Calculated properties

Zr3S [I-4] was studied in r2SCAN meta-GGA, where its real part of the dielectric function at 633 nm equals -0.82 and its absorptive part ε2 of the complex permittivity for 633 nm light equals 25. V2Si2O7 [Fd-3m] was studied in r2SCAN+U, where its V 3d electron count per atom (filled states) equals 3.1, its occupied V 3d band centre relative to the VBM equals -2.14 eV, its Si 3p electron count per atom (filled states) equals 0.9, its occupied Si 3p band centre relative to the VBM equals -6.70 eV, its O 2p electron count per atom (filled states) equals 5.1 and its occupied O 2p band centre relative to the VBM equals -4.48 eV. Mg30CrVO32 [P4/mmm] was studied in r2SCAN+U, where its electron effective mass mn* (density of states) equals 7.5 m0, its effective DOS Nc (T = 300 K) equals 5.1e+20 cm⁻³, its energy of the next same-spin conduction band above the lowest conduction band equals 0.21 eV, its energy offset to the CBM of the other spin channel equals 0.21 eV, its effective hole mass equals 35 m0 and its valence band DOS mass equals 8.2 m0. Within r2SCAN meta-GGA, GdYScSbO7 [Imma] is found to have an effective mass of electrons of 0.61 m0.